- Fe₂Pt₃Ni₃ in P4̄m2: GGA-PBEsol E_form -0.16 eV/atom
- MoReS₄ in P3̄m1: rev-vdW-DF2 (remark: doubtful: it includes the strain energy of another functional's geometry) E_form -0.78 eV/atom
- LuScAl₂O₆ in P2₁/c: SevenNet-0+D3(BJ) (machine-learned potential) E_form -3.24 eV/atom
- Nb₂BAs in P6₃/mmc: DFT-LDA (remark: doubtful: it includes the strain energy of another functional's geometry) E_form -0.74 eV/atom
- HfZr₂Ni₃ in Amm2: BLYP (remark: doubtful: it includes the strain energy of another functional's geometry) E_form -0.53 eV/atom
- Fe3Co4Ni5 in Pmmm: r²SCAN (remark: doubtful: it includes the strain energy of another functional's geometry) E_form -0.09 eV/atom
- Rh₆PtNi in P6̄m2: MACE-MPA-0 (machine-learned potential) E_form 0.04 eV/atom
- Ga₆PSb₅ in Cm: GGA-PBEsol E_form -0.13 eV/atom
- Ga₅AlP₂As₄ in R3: MACE-MPA-0 (machine-learned potential) E_form -0.40 eV/atom
- KAg₄In₆ in P6̄m2: GGA-PBEsol E_form -0.10 eV/atom
- Mn6Ni4Zn3 in I-43m: GGA-PBE E_form 0.08 eV/atom
- Si₅C₃ in P4̄3m: GGA-PBE (remark: doubtful: it includes the strain energy of another functional's geometry) E_form 0.16 eV/atom
- PtNi₃GeSi₃ in Pm: SCAN (remark: doubtful: it includes the strain energy of another functional's geometry) E_form -0.54 eV/atom
- NaAuSe in P4/nmm: PET-MAD-S 1.6 (machine-learned potential) E_form -0.55 eV/atom
- SrAl2Te4 in I422: GGA-PBEsol E_form -0.80 eV/atom
- W₂SSe₃ in P3̄m1, P-3m1 order with 20% unlike pairs: rev-vdW-DF2 E_form -0.65 eV/atom